PtNiSb4 in P2/m, neutral vacancy on the Ni sublattice (V_Ni), 24-atom cell by DFT (PBEsol) -> N(E) within ~0.4 eV of EF 0.423 states/eV per atom
Ti4Fe5Al in P4/mmm by TM -> N(E) within ~0.4 eV of EF 0.561 states/eV per atom
YZr3C2S2 in P3m1, P substituting for C (next to 6 Zr), 1 in 8 by r2SCAN meta-GGA -> N(E) within ~0.4 eV of EF 0.297 states/eV per atom
Zr3In in I4/mmm, neutral vacancy on the Zr sublattice (V_Zr) (site 2 of 2), 36-atom cell by r2SCAN+D3(BJ)-ATM -> N(E) within ~0.4 eV of EF 0.929 states/eV per atom
Au14CuGe in Amm2 by HSE06 hybrid DFT -> N(E) within ~0.4 eV of EF 0.271 states/eV per atom
V4AuAlB2 in Amm2 by r2SCAN+D3(BJ) -> N(E) within ~0.4 eV of EF 0.506 states/eV per atom
AgIn2Sn2 in I4mm by r2SCAN meta-GGA -> N(E) within ~0.4 eV of EF 0.438 states/eV per atom
Ti4Fe3Pd in P4/mmm by r2SCAN meta-GGA (remark: doubtful) -> N(E) within ~0.4 eV of EF 0.669 states/eV per atom, spin polarization near the Fermi level 12.09 %, largest atomic spin magnetic moment 1.561 μ_B